{"formula": "Rb3LaCl6", "sg": "C2/m", "xc": "TM", "calculated direct band gap [eV]": 5.102}
{"formula": "PbCdSn2Te4", "sg": "C2/m", "case": "(010) surface, 4.4 Å film", "xc": "HSE06", "remark": "doubtful: it includes the strain energy of another functional's geometry", "surface energy σ [J/m2]": 0.11}
{"formula": "ZrAgZn2", "sg": "P4/mmm", "case": "Al substituting for Zn (Al(Zn)), 1/16 substitution", "xc": "r2SCAN", "lattice constant a [Å]": 3.106, "c [Å]": 7.022, "mean dopant–neighbour distance over the 13 closest atoms [Å]": 2.935, "relative variation of the volume per atom [%]": 0.280}
{"formula": "Nb4MoCN4", "sg": "P3m1", "case": "V substituting for Nb (site 2 of 4), 1 in 16", "xc": "TM", "electronic DOS in a window of about ±0.4 eV centered on the Fermi energy [states/eV per atom]": 0.186}
{"formula": "vacancy-ordered double perovskite Rb2TiBr6", "case": "neutral interstitial Br (Br(i)), cell size N_atoms = 36", "xc": "r2SCAN", "remark": "doubtful", "total magnetic moment per cell [Bohr magnetons]": 0.000, "max. atomic spin moment m_s [Bohr magnetons]": 0.000}
{"formula": "At2Br", "case": "two-dimensional structure", "xc": "r2SCAN", "electron affinity [eV]": 4.80}
{"formula": "Hf2B3", "sg": "Cmcm", "case": "(100) surface, 6.9 Å film", "xc": "r2SCAN", "electronic DOS in a window of about ±0.2 eV centered on the Fermi energy [states/eV per atom]": 0.511}
{"formula": "ReCr2O6", "sg": "P4_2/mnm", "case": "(100) slab, 9.0 Å thick film", "xc": "PBEsol+U", "total magnetic moment per atom [μ_B/atom]": 0.78}
{"formula": "Bi2Te3-type In2Te3", "sg": "R-3m", "case": "sheet, 2 layers", "xc": "r2SCAN", "WF [eV]": 5.50}
{"formula": "InGa4P5", "sg": "I-4m2", "case": "(100) slab, 5.9 Å thick film", "xc": "HSE06", "average nearest-neighbor distance [Å]": 2.370, "z_max − z_min of the slab's atomic positions [Å]": 4.481, "shortest interatomic contact [Å]": 2.334}
{"formula": "Au4Ag3Sn2", "sg": "C2/m", "case": "(100) slab, 8.7 Å thick film", "xc": "HSE06", "remark": "doubtful: it includes the strain energy of another functional's geometry", "surface energy σ [J/m2]": 0.67}
{"formula": "Ga3N2P", "sg": "Imm2", "xc": "LDA", "remark": "doubtful: it includes the strain energy of another functional's geometry", "E_form [eV atom⁻¹]": -0.51}